## BaPtZnIn (space group R3m)
PBEsol results
density of states within about 0.2 eV of the Fermi level: 0.501 states/eV per atom
mean Fermi velocity: 4.784 10⁵ m/s
shear modulus (Hill average): 18.19 GPa
Young's modulus (Hill average): 49.23 GPa
elastic constant C11: 103.3 GPa
elastic constant C12: 56.55 GPa

## trigonal NbSnS2Se2 (space group P-3m1)
rVV10 results
density of states within about 0.2 eV of the Fermi level: 0.412 states/eV per atom

## cubic SrAlO3 (space group Pm-3m)
WC results
density of states within about 0.2 eV of the Fermi level: 0.765 states/eV per atom

## Ta3Mo4 (space group R-3m)
HSE06 results
density of states within about 0.2 eV of the Fermi level: 0.421 states/eV per atom

## monoclinic Ti2W2C3 (space group C2/m)
optB86b-vdW results
density of states within about 0.2 eV of the Fermi level: 0.352 states/eV per atom

## monoclinic AlSi (space group P21/m)
PBEsol results
density of states within about 0.2 eV of the Fermi level: 0.327 states/eV per atom
mean Fermi velocity: 11.19 10⁵ m/s
Drude plasma energy (mean over directions): 8.951 eV
resistivity times mean free path, ρλ (mean over directions): 8.201 10⁻¹⁶ Ω m²

## TiRu3B (space group Pm-3m)
LDA results
density of states within about 0.2 eV of the Fermi level: 0.577 states/eV per atom

## SrSnC (space group P4/nmm)
optB88-vdW results
density of states within about 0.2 eV of the Fermi level: 0.338 states/eV per atom

## cubic RhMn (space group Pm-3m), constrained to the RhGa lattice
HSE12s results
density of states within about 0.2 eV of the Fermi level: 0.339 states/eV per atom
spin polarisation near the Fermi level: -17.42 %
largest spin moment on one atom: 4.321 μB
lab value: unstrained RhMn (tetragonal CuAu (L1_0) type, P4/mmm): ordered moment 2.3 μB (for Mn, 77 K, neutron diffraction)

## SrCa (space group R-3m), on the lattice of BaCa
PBEsol results
density of states within about 0.2 eV of the Fermi level: 1.341 states/eV per atom
mean Fermi velocity: 3.002 10⁵ m/s
Drude plasma energy (mean over directions): 2.895 eV
Drude plasma energy (in the basal plane): 2.771 eV
Drude plasma energy (along c): 3.128 eV
resistivity times mean free path, ρλ (mean over directions): 18.33 10⁻¹⁶ Ω m²

## monoclinic WV3Si3Ge (space group Pm)
PBEsol results
density of states within about 0.2 eV of the Fermi level: 0.633 states/eV per atom

## cubic TaWCr2 (space group Fm-3m)
SOGGA results
density of states within about 0.2 eV of the Fermi level: 0.575 states/eV per atom
mean Fermi velocity: 5.260 10⁵ m/s

## BaMg6Al2 (space group P4/mmm)
vdW-DF-cx results
density of states within about 0.2 eV of the Fermi level: 0.423 states/eV per atom

## cubic Hf3TiCN3 (space group Pm-3m), constrained to the Hf3ZrCN3 lattice
r2SCAN results
density of states within about 0.2 eV of the Fermi level: 0.379 states/eV per atom

## cubic MnNi3S4 (space group P-43m), -2.25% biaxial strain in (110), no Poisson relaxation
PBEsol results
density of states within about 0.2 eV of the Fermi level: 0.581 states/eV per atom
energy relative to the unstrained cell: 9.316 meV/atom
mean in-plane stress, positive in tension: -4.232 GPa

## hexagonal Sc2TiZn6 (space group P6/mmm)
rVV10 results
density of states within about 0.2 eV of the Fermi level: 0.742 states/eV per atom
spin polarisation near the Fermi level: -12.76 %
largest spin moment on one atom: 0.386 μB